compound, symmetry, case, theory, result
CuGaO4Sn2, "C2/m, #12", "sulfur at the oxygen position (S_{O}) (next to 1 Ga and 3 Sn), 1 in 16", DFT-PBEsol, theoretical widest band gap in the vicinity of the Fermi level 1.076 eV; theoretical energy of the lowest unoccupied state relative to the highest occupied state 1.076 eV
V3Fe, Pm-3n, "Mn substituting for Fe, 1 in 8", hybrid DFT (HSE06), substitutional energy 0.7 eV